## beta-Si3N4, O_N-C_Si associate, charge +1, Cs symmetry, atom: the defect's O, with 2 Si as neighbours
DFT (r2SCAN) results
single-atom (Einstein) wavenumber (stiffest axis, with all other atoms held): 877 cm-1
single-atom (Einstein) wavenumber (middle axis, with all other atoms held): 528 cm-1
single-atom (Einstein) wavenumber (softest axis, with all other atoms held): 365 cm-1

## α-quartz SiO2 in P3221, #154, Sn_Si-P_Si associate, charge +1, C1 symmetry, atom: the defect's P, with 4 O as neighbours
DFT (r2SCAN) results
single-atom (Einstein) wavenumber (stiffest axis, with all other atoms held): 776 cm-1
single-atom (Einstein) wavenumber (middle axis, with all other atoms held): 758 cm-1
single-atom (Einstein) wavenumber (softest axis, with all other atoms held): 739 cm-1